[r2SCAN+rVV10] HfTi2GeO8 (space group Cmmm), same cell size and shape as HfSn2GeO8: calculated smallest direct gap = 2.087 eV
[hybrid DFT (HSE06)] Ba2ScBiO6 (space group R-3), +2% biaxial strain parallel to (0001), zero out-of-plane strain: calculated smallest direct gap = 3.288 eV
[B3LYP] MgCd3Hg2S6 (space group P3m1), uniaxial [11-20] strain of +1.6%: calculated smallest direct gap = 1.464 eV, energy relative to the unstrained cell = 1.115 meV/atom, uniaxial stress, positive in tension = 0.842 GPa
[hybrid DFT (HSE06)] NaAl2S3I (space group Cm), same cell size and shape as AgAl2S3I: calculated smallest direct gap = 3.256 eV